Calculations on WSi2 (I4/mmm, No. 139) (C11b-type, stress-relaxed (110)[1-11] shear, constant hydrostatic P = 4 GPa, stress and strain referenced to the unsheared crystal at P) with RPBE yield a true stress in shear at 21% strain of 27.3 GPa, a true stress in shear at 24.5% strain of 27.8 GPa and a true stress in shear at 28% strain of 27.1 GPa.

Calculations on an ordered alloy with Ge on 1 of 32 Si sites in Si (Fd-3m) (neutral Si31Ge cell of symmetry I-43m, in shear on (111) along [11-2], other stresses relaxed) with PBEsol yield a true stress in shear at 21% strain of 6.25 GPa, a true stress in shear at 24.5% strain of 6.53 GPa, a true stress in shear at 28% strain of 6.64 GPa and a true stress in shear at 31.5% strain of 6.49 GPa.

With PBEsol, we obtain for TaN (P-6m2) (WC-type structure, in shear on (10-10) along [0001], other stresses relaxed) a true stress in shear at 1.4% strain of 3.56 GPa, a true stress in shear at 3.5% strain of 8.82 GPa, a true stress in shear at 7% strain of 17.0 GPa, a true stress in shear at 10.5% strain of 23.6 GPa, a true stress in shear at 12.2% strain of 25.8 GPa and a true stress in shear at 14% strain of 26.9 GPa.

With r2SCAN, we obtain for Au (Fm-3m) (in shear on (111) along [11-2], other stresses relaxed) (remark: so low a stress is rough, and there may be a later peak) a true stress in shear at 1.4% strain of 0.17 GPa, a true stress in shear at 3.5% strain of 0.37 GPa, a true stress in shear at 7% strain of 0.52 GPa, a true stress in shear at 8.8% strain of 0.54 GPa, a true stress in shear at 10.5% strain of 0.52 GPa and a true stress in shear at 14% strain of 0.46 GPa.

Calculations on Cu (Fm-3m, No. 225) (pure shear stress on the (110) plane in the [1-10] direction) with r2SCAN yield a true stress in shear at 1.4% strain of 0.40 GPa, a true stress in shear at 3.5% strain of 0.98 GPa, a true stress in shear at 7% strain of 1.79 GPa, a true stress in shear at 10.5% strain of 2.31 GPa, a true stress in shear at 12.2% strain of 2.45 GPa and a true stress in shear at 14% strain of 2.49 GPa.

Calculations on Al2Au (Fm-3m, No. 225) (C1 fluorite lattice, fully relaxed shear along [100] on the (001) plane) with r2SCAN yield a true stress in shear at 1.4% strain of 0.74 GPa, a true stress in shear at 3.5% strain of 1.82 GPa, a true stress in shear at 7% strain of 3.42 GPa, a true stress in shear at 10.5% strain of 3.99 GPa and a true stress in shear at 14% strain of 4.84 GPa.

Calculations on ordered Ca-for-Al substitution (1 per 8 Al sites) in AlN (P63mc, No. 186) (wurtzite structure, neutral Al7CaN8 cell of symmetry Cm, in shear on (10-10) along [-12-10], other stresses relaxed) with r2SCAN (remark: the cell distorts with no load, and only one orientation of that was followed) yield a true stress in shear at 1.4% strain of 1.33 GPa, a true stress in shear at 3.5% strain of 3.28 GPa, a true stress in shear at 7% strain of 6.24 GPa, a true stress in shear at 10.5% strain of 8.66 GPa, a true stress in shear at 14% strain of 10.4 GPa and a true stress in shear at 17.5% strain of 11.6 GPa.

With RPBE, we obtain for Mo (Im-3m) (in shear on (110) along [001], other stresses relaxed) a true stress in shear at 1.4% strain of 1.34 GPa, a true stress in shear at 3.5% strain of 3.39 GPa, a true stress in shear at 7% strain of 6.72 GPa, a true stress in shear at 10.5% strain of 9.86 GPa, a true stress in shear at 14% strain of 12.8 GPa and a true stress in shear at 17.5% strain of 15.3 GPa.

Calculations on MgO (Fm-3m, No. 225) (pure shear stress on the (110) plane in the [001] direction) with PBEsol (remark: past the first instability in r2SCAN) yield a true stress in shear at 38.5% strain of 34.7 GPa.

Calculations on GaAs (F-43m, No. 216) (pure shear stress on the (001) plane in the [100] direction) with r2SCAN yield a true stress in shear at 1.4% strain of 0.85 GPa, a true stress in shear at 3.5% strain of 2.10 GPa, a true stress in shear at 7% strain of 4.16 GPa, a true stress in shear at 10.5% strain of 6.18 GPa, a true stress in shear at 14% strain of 8.07 GPa and a true stress in shear at 17.5% strain of 9.78 GPa.

With RPBE, we obtain for GaN (P63mc, No. 186) (wurtzite-type, sheared along [-12-10] on (10-10) with the remaining stresses relaxed to zero) a true stress in shear at 21% strain of 17.0 GPa, a true stress in shear at 24.5% strain of 18.1 GPa, a true stress in shear at 28% strain of 18.6 GPa, a true stress in shear at 31.5% strain of 18.4 GPa and a true stress in shear at 35% strain of 17.1 GPa.

Calculations on RuAl (Pm-3m) (in shear on (110) along [1-10], other stresses relaxed) with r2SCAN yield a true stress in shear at 21% strain of 18.8 GPa, a true stress in shear at 23.5% strain of 20.1 GPa, a true stress in shear at 24.5% strain of 19.9 GPa, a true stress in shear at 25.4% strain of 19.4 GPa, a true stress in shear at 26.2% strain of 18.6 GPa and a true stress in shear at 28% strain of 17.0 GPa.

Calculations on NiAl (Pm-3m) (in shear on (123) along [-1-11], other stresses relaxed) with PBEsol yield a true stress in shear at 21% strain of 6.21 GPa, a true stress in shear at 24.5% strain of 6.92 GPa, a true stress in shear at 28% strain of 7.40 GPa, a true stress in shear at 31.5% strain of 8.00 GPa, a true stress in shear at 35% strain of 8.23 GPa and a true stress in shear at 38.5% strain of 8.43 GPa.

With r2SCAN, we obtain for Ge (Fd-3m, No. 227) ([11-2] shear on (111) at fixed hydrostatic p = 4 GPa, other σij relaxed, σ and ε taken with respect to the unsheared state at p) a true stress in shear at 1.4% strain of 0.68 GPa, a true stress in shear at 3.5% strain of 1.63 GPa, a true stress in shear at 7% strain of 3.05 GPa, a true stress in shear at 10.5% strain of 4.17 GPa, a true stress in shear at 14% strain of 5.01 GPa and a true stress in shear at 17.5% strain of 5.54 GPa.

With r2SCAN, we obtain for ZrO2 (P42/nmc, No. 137) (tetragonal structure, in shear on (010) along [100], other stresses relaxed) a true stress in shear at 1.4% strain of 2.39 GPa, a true stress in shear at 3.5% strain of 5.95 GPa and a true stress in shear at 7% strain of 11.6 GPa.

Calculations on ZrN (Fm-3m, No. 225) (pure shear stress on the (111) plane in the [11-2] direction) with RPBE yield a true stress in shear at 1.4% strain of 2.19 GPa, a true stress in shear at 3.5% strain of 5.56 GPa, a true stress in shear at 7% strain of 11.2 GPa, a true stress in shear at 10.5% strain of 16.5 GPa, a true stress in shear at 14% strain of 21.3 GPa and a true stress in shear at 17.5% strain of 25.3 GPa.

With r2SCAN, we obtain for ZrB2 (P6/mmm, No. 191) (AlB2 structure, sheared on the (11-22) plane in the [11-2-3] direction, all other stresses zero) (remark: past the first instability in r2SCAN) a true stress in shear at 21% strain of 34.7 GPa, a true stress in shear at 24.5% strain of 39.1 GPa, a true stress in shear at 28% strain of 42.9 GPa, a true stress in shear at 31.5% strain of 45.5 GPa, a true stress in shear at 35% strain of 46.5 GPa and a true stress in shear at 38.5% strain of 45.3 GPa.

Calculations on InP (F-43m, No. 216) (pure shear stress on the (001) plane in the [110] direction) with r2SCAN yield a true stress in shear at 21% strain of 8.36 GPa, a true stress in shear at 24.5% strain of 9.19 GPa, a true stress in shear at 28% strain of 9.77 GPa, a true stress in shear at 31.5% strain of 10.0 GPa, a true stress in shear at 35% strain of 9.91 GPa and a true stress in shear at 38.5% strain of 8.75 GPa.

Calculations on NiSi (Pnma) (MnP-type structure, axes b < a < c, in shear on (010) along [001], other stresses relaxed) with PBEsol (remark: not well converged with the k-mesh, so an early peak may not be real) yield a true stress in shear at 13.1% strain of 9.80 GPa and a true stress in shear at 14% strain of 9.38 GPa.

With r2SCAN, we obtain for Ni (Fm-3m, No. 225) (pure shear stress on the (111) plane in the [11-2] direction) a true stress in shear at 1.4% strain of 1.19 GPa, a true stress in shear at 3.5% strain of 2.73 GPa, a true stress in shear at 7% strain of 4.71 GPa, a true stress in shear at 10.5% strain of 5.98 GPa, a true stress in shear at 12.2% strain of 6.28 GPa and a true stress in shear at 14% strain of 6.36 GPa.

Calculations on Fe (Im-3m, No. 229) (pure shear stress on the (110) plane in the [1-10] direction) with PBEsol (remark: functionals differ widely for this metal) yield a true stress in shear at 21% strain of 11.0 GPa and a true stress in shear at 24.5% strain of 10.7 GPa.

With PBEsol, we obtain for C (Fd-3m) (in shear on (110) along [001], other stresses relaxed) a true stress in shear at 1.4% strain of 8.03 GPa, a true stress in shear at 3.5% strain of 20.0 GPa, a true stress in shear at 7% strain of 39.6 GPa, a true stress in shear at 10.5% strain of 58.1 GPa, a true stress in shear at 14% strain of 74.8 GPa and a true stress in shear at 17.5% strain of 87.9 GPa.

With r2SCAN, we obtain for HfO2 (P21/c, No. 14) (monoclinic baddeleyite phase, a < b < c, β = 100°, sheared on the (110) plane in the [00-1] direction, other stresses relaxed to zero) a true stress in shear at 1.4% strain of 1.28 GPa, a true stress in shear at 3.5% strain of 3.18 GPa, a true stress in shear at 7% strain of 6.17 GPa, a true stress in shear at 8.8% strain of 7.48 GPa, a true stress in shear at 10.5% strain of 8.45 GPa and a true stress in shear at 11.3% strain of 8.65 GPa.

Calculations on ZnO (P63mc, No. 186) (wurtzite-type, sheared along [-12-10] on (10-10) with the remaining stresses relaxed to zero) with RPBE yield a true stress in shear at 21% strain of 6.99 GPa, a true stress in shear at 24.5% strain of 7.42 GPa, a true stress in shear at 26.2% strain of 7.46 GPa, a true stress in shear at 28% strain of 7.42 GPa, a true stress in shear at 29.8% strain of 7.21 GPa and a true stress in shear at 31.5% strain of 6.83 GPa.